Formula; System; Method; Remark; Result
polar orthorhombic (Pca21) ZrO2 with Ti on 25% of the cation sites; stress-free, one quasi-random Zr24Ti8O64 cell, single domain, axis 1 the long one and 3 along the polarization as counted from fluorite; PBEsol; "not checked against measurements; functionals disagree widely"; effective thin-film piezoelectric constant d33,f, clamped in plane, along c -8.23 pm/V
Hf0.5Zr0.5O2:Gd (Pca2₁, 12.5% cation-site substitution, 3.12% of O sites vacant for charge balance); (001) layer strained biaxially by -2%, random alloy modelled by a single Hf14Zr14Gd4O62 SQS, no domain walls, long axis as 1 and polarization direction as 3, fluorite taken as the nonpolar reference; PBEsol; not checked against measurements; effective d33 of a film clamped by its substrate, along the film normal -0.89 pm/V
Hf0.5Zr0.5O2:Gd (Pca2₁, 6.25% cation-site substitution, 1.56% of O sites vacant for charge balance); (111) layer strained biaxially by 0%, random alloy modelled by a single Hf15Zr15Gd2O63 SQS, no domain walls, long axis as 1 and polarization direction as 3, fluorite taken as the nonpolar reference; r2SCAN; not checked against measurements; effective d33 of a film clamped by its substrate, along the film normal -2.45 pm/V
Si-doped polar orthorhombic HfO2 (Pca2₁) with Si on 6.25% of cation sites; (111) layer strained biaxially by -1%, random alloy modelled by a single Hf30Si2O64 SQS, no domain walls, long axis as 1 and polarization direction as 3, fluorite taken as the nonpolar reference; PBEsol; not checked against measurements; effective d33 of a film clamped by its substrate, along the film normal -3.11 pm/V
wurtzite AlN doped with 33.3% Gd on the cation sites; (0001) monodomain film, in-plane biaxial strain +1%, a single quasi-random Al32Gd16N48 configuration; r2SCAN+rVV10; this method missed its lab check; effective d33 of a film clamped by its substrate, along the film normal 8.70 pm/V
wurtzite ZnO with Be on 8.33% of the cation sites; (0001) film at -2% biaxial strain, one quasi-random Zn44Be4O48 cell, single domain; r2SCAN; the same calculation in r2SCAN+rVV10 missed its lab check; effective d33 of a film clamped by its substrate, along the film normal 3.60 pm/V
polar orthorhombic (Pca21) Hf0.5Zr0.5O2 with Ga on 6.25% of the cation sites and compensating vacancies on 1.56% of the O sites; (001) film at 0% biaxial strain, one quasi-random Hf15Zr15Ga2O63 cell, single domain, axis 1 the long one and 3 along the polarization as counted from fluorite; PBEsol; not checked against measurements; effective d33 of a film clamped by its substrate, along the film normal -3.10 pm/V
Hf0.5Zr0.5O2:Ba (Pca2₁, 3.12% cation-site substitution, 1.56% of O sites vacant for charge balance); (001) layer strained biaxially by -1%, random alloy modelled by a single Zr16Hf15BaO63 SQS, no domain walls, long axis as 1 and polarization direction as 3, fluorite taken as the nonpolar reference; r2SCAN+rVV10; not checked against measurements; effective d33 of a film clamped by its substrate, along the film normal -3.34 pm/V
wurtzite AlN with 16.7% Ca and 16.7% Si on the cation sublattice; (0001) monodomain film, in-plane biaxial strain -1%, a single quasi-random Al32Ca8Si8N48 configuration; LDA; "the same calculation in r2SCAN+rVV10 missed its lab check; functionals disagree widely"; effective d33 of a film clamped by its substrate, along the film normal 3.68 pm/V
wurtzite GaN doped with 16.7% B on the cation sites; (0001) monodomain film, in-plane biaxial strain +1%, a single quasi-random Ga40B8N48 configuration; LDA; "the same calculation in r2SCAN+rVV10 missed its lab check; linear only in small strains; functionals disagree widely"; effective d33 of a film clamped by its substrate, along the film normal 1.21 pm/V
ZrO2:Ba (Pca2₁, 3.12% cation-site substitution, 1.56% of O sites vacant for charge balance); (111) layer strained biaxially by +2%, random alloy modelled by a single Zr31BaO63 SQS, no domain walls, long axis as 1 and polarization direction as 3, fluorite taken as the nonpolar reference; LDA; not checked against measurements; effective d33 of a film clamped by its substrate, along the film normal -0.74 pm/V
HfO2:Mg (Pca2₁, 6.25% cation-site substitution, 3.12% of O sites vacant for charge balance); (001) layer strained biaxially by 0%, random alloy modelled by a single Hf30Mg2O62 SQS, no domain walls, long axis as 1 and polarization direction as 3, fluorite taken as the nonpolar reference; PBEsol; not checked against measurements; effective d33 of a film clamped by its substrate, along the film normal -2.08 pm/V
wurtzite GaN doped with 16.7% Y on the cation sites; (0001) monodomain film, in-plane biaxial strain -3%, a single quasi-random Ga40Y8N48 configuration; PBEsol; the same calculation in r2SCAN+rVV10 missed its lab check; effective d33 of a film clamped by its substrate, along the film normal 1.99 pm/V
wurtzite AlN with Lu on 8.33% of the cation sites; (0001) film at +2% biaxial strain, one quasi-random Al44Lu4N48 cell, single domain; PBEsol; the same calculation in r2SCAN+rVV10 missed its lab check; effective d33 of a film clamped by its substrate, along the film normal 8.99 pm/V
polar orthorhombic (Pca21) ZrO2 with Y on 6.25% of the cation sites and Ta on 6.25% of the cation sites; (001) film at -2% biaxial strain, one quasi-random Zr28Y2Ta2O64 cell, single domain, axis 1 the long one and 3 along the polarization as counted from fluorite; PBEsol; not checked against measurements; effective d33 of a film clamped by its substrate, along the film normal -2.41 pm/V
wurtzite ZnO doped with 33.3% Mg on the cation sites; (0001) monodomain film, in-plane biaxial strain +2%, a single quasi-random Zn32Mg16O48 configuration; r2SCAN+rVV10; this method missed its lab check; effective d33 of a film clamped by its substrate, along the film normal 12.85 pm/V
ZrO2:Al (Pca2₁, 6.25% cation-site substitution, 1.56% of O sites vacant for charge balance); (111) layer strained biaxially by -1%, random alloy modelled by a single Zr30Al2O63 SQS, no domain walls, long axis as 1 and polarization direction as 3, fluorite taken as the nonpolar reference; r2SCAN; "not checked against measurements; the polar phase is strongly distorted; functionals disagree widely"; effective d33 of a film clamped by its substrate, along the film normal -11.52 pm/V
HfO2:Mg (Pca2₁, 3.12% cation-site substitution, 1.56% of O sites vacant for charge balance); (001) layer strained biaxially by +2%, random alloy modelled by a single Hf31MgO63 SQS, no domain walls, long axis as 1 and polarization direction as 3, fluorite taken as the nonpolar reference; r2SCAN; not checked against measurements; effective d33 of a film clamped by its substrate, along the film normal -5.51 pm/V
Ti-doped polar orthorhombic ZrO2 (Pca2₁) with Ti on 12.5% of cation sites; (111) layer strained biaxially by 0%, random alloy modelled by a single Zr28Ti4O64 SQS, no domain walls, long axis as 1 and polarization direction as 3, fluorite taken as the nonpolar reference; r2SCAN; not checked against measurements; effective d33 of a film clamped by its substrate, along the film normal -6.93 pm/V
wurtzite Al0.67Sc0.33N doped with 8.33% B on the cation sites; (0001) monodomain film, in-plane biaxial strain +3%, a single quasi-random Al28Sc16B4N48 configuration; LDA; "the same calculation in r2SCAN+rVV10 missed its lab check; functionals disagree widely"; effective d33 of a film clamped by its substrate, along the film normal 36.65 pm/V
Ce-doped polar orthorhombic HfO2 (Pca2₁) with Ce on 6.25% of cation sites; (001) layer strained biaxially by 0%, random alloy modelled by a single Hf30Ce2O64 SQS, no domain walls, long axis as 1 and polarization direction as 3, fluorite taken as the nonpolar reference; LDA; not checked against measurements; effective d33 of a film clamped by its substrate, along the film normal -3.98 pm/V
wurtzite Al0.75Sc0.25N doped with 8.33% Y on the cation sites; (0001) monodomain film, in-plane biaxial strain -2%, a single quasi-random Al32Sc12Y4N48 configuration; PBEsol; the same calculation in r2SCAN+rVV10 missed its lab check; effective d33 of a film clamped by its substrate, along the film normal 8.17 pm/V
wurtzite GaN doped with 8.33% In on the cation sites; (0001) monodomain film, in-plane biaxial strain -1%, a single quasi-random Ga44In4N48 configuration; PBEsol; the same calculation in r2SCAN+rVV10 missed its lab check; effective d33 of a film clamped by its substrate, along the film normal 1.79 pm/V
wurtzite ZnO doped with 8.33% Ca on the cation sites; (0001) monodomain film, in-plane biaxial strain +3%, a single quasi-random Zn44Ca4O48 configuration; r2SCAN; the same calculation in r2SCAN+rVV10 missed its lab check; effective d33 of a film clamped by its substrate, along the film normal 13.85 pm/V
Hf0.5Zr0.5O2:Er (Pca2₁, 6.25% cation-site substitution, 1.56% of O sites vacant for charge balance); (001) layer strained biaxially by +2%, random alloy modelled by a single Hf15Zr15Er2O63 SQS, no domain walls, long axis as 1 and polarization direction as 3, fluorite taken as the nonpolar reference; r2SCAN; not checked against measurements; effective d33 of a film clamped by its substrate, along the film normal -5.55 pm/V
polar orthorhombic (Pca21) Hf0.5Zr0.5O2 with Sr on 3.12% of the cation sites and compensating vacancies on 1.56% of the O sites; (001) film at +2% biaxial strain, one quasi-random Zr16Hf15SrO63 cell, single domain, axis 1 the long one and 3 along the polarization as counted from fluorite; LDA; not checked against measurements; effective d33 of a film clamped by its substrate, along the film normal -6.23 pm/V
wurtzite AlN with Zn on 8.33% of the cation sites and Si on 8.33% of the cation sites; (0001) film at +1% biaxial strain, one quasi-random Al40Zn4Si4N48 cell, single domain; r2SCAN+rVV10; this method missed its lab check; effective d33 of a film clamped by its substrate, along the film normal 4.49 pm/V
wurtzite GaN doped with 50% Sc on the cation sites; (0001) monodomain film, in-plane biaxial strain -2%, a single quasi-random Ga24Sc24N48 configuration; r2SCAN; the same calculation in r2SCAN+rVV10 missed its lab check; effective d33 of a film clamped by its substrate, along the film normal 7.63 pm/V
HfO2:Sc (Pca2₁, 6.25% cation-site substitution, 1.56% of O sites vacant for charge balance); (001) layer strained biaxially by +3%, random alloy modelled by a single Hf30Sc2O63 SQS, no domain walls, long axis as 1 and polarization direction as 3, fluorite taken as the nonpolar reference; LDA; not checked against measurements; effective d33 of a film clamped by its substrate, along the film normal -6.44 pm/V
wurtzite ZnO doped with 25% Ca on the cation sites; (0001) monodomain film, in-plane biaxial strain -3%, a single quasi-random Zn36Ca12O48 configuration; LDA; the same calculation in r2SCAN+rVV10 missed its lab check; effective d33 of a film clamped by its substrate, along the film normal 6.00 pm/V
Hf0.5Zr0.5O2:Sc (Pca2₁, 12.5% cation-site substitution, 3.12% of O sites vacant for charge balance); (111) layer strained biaxially by -2%, random alloy modelled by a single Hf14Zr14Sc4O62 SQS, no domain walls, long axis as 1 and polarization direction as 3, fluorite taken as the nonpolar reference; r2SCAN+rVV10; "not checked against measurements; the polar phase is strongly distorted; functionals disagree widely"; effective d33 of a film clamped by its substrate, along the film normal -2.00 pm/V
wurtzite AlN with Mg on 25% of the cation sites and Ta on 12.5% of the cation sites; (0001) film at 0% biaxial strain, one quasi-random Al30Mg12Ta6N48 cell, single domain; PBEsol; the same calculation in r2SCAN+rVV10 missed its lab check; effective d33 of a film clamped by its substrate, along the film normal 10.28 pm/V